First-principles data

PET-OMat-S (machine-learned potential) predicts that CoAl in P213 has a formation energy of -0.42 eV atom⁻¹. Experiment gives CoAl (ξ) a formation enthalpy of -110 kJ/mol. LDA gives Na4Ag2SbBi in Amm2 a formation energy of -0.30 eV atom⁻¹. LDA gives a nanosheet of MoWS3Te in Pm (1-layer) (remark: doubtful: it includes the strain energy of another functional's geometry) a formation energy of -0.80 eV atom⁻¹. PBEsol gives FeGa3Cu4S8 in C2 (remark: doubtful: it relaxed to a cell whose proportions differ from the given one's by over 8%) a formation energy of -0.54 eV atom⁻¹. r2SCAN gives LaYIrGa in Amm2 a formation energy of -0.75 eV atom⁻¹. PBEsol+D3(BJ) gives ZnKP in P63/mmc a formation energy of -0.41 eV atom⁻¹. HSE06 gives SnIn2Ag8 in C2/m (remark: doubtful: it includes the strain energy of another functional's geometry) a formation energy of -0.04 eV atom⁻¹. HSE06 gives Ti2Zr2Se7Te in Pm (remark: doubtful: it includes the strain energy of another functional's geometry) a formation energy of -1.34 eV atom⁻¹. r2SCAN predicts that Mo3Cr3ZrP4 in P-6m2 (remark: doubtful) has a formation energy of -0.58 eV atom⁻¹. r2SCAN-L predicts that AlCa2Sr in P4mm (remark: doubtful: it includes the strain energy of another functional's geometry) has a formation energy of -0.09 eV atom⁻¹. r2SCAN predicts that SrHgSn in P63mc has a formation energy of -0.65 eV atom⁻¹. PBEsol predicts that GaIrGe2 in Cmcm has a formation energy of -0.26 eV atom⁻¹. PET-MAD-S 1.6 (machine-learned potential) gives Ru3NbTa2GeSi2 in Amm2 a formation energy of -0.58 eV atom⁻¹. PBEsol predicts that Al4CuCo2Pt in I4/mmm has a formation energy of -0.58 eV atom⁻¹. SCAN+rVV10 predicts that AlGa4InAs6 in P3 (remark: doubtful: it includes the strain energy of another functional's geometry) has a formation energy of -0.37 eV atom⁻¹. PBEsol gives NbMg2Ca3O6 in C2 a formation energy of -2.55 eV atom⁻¹.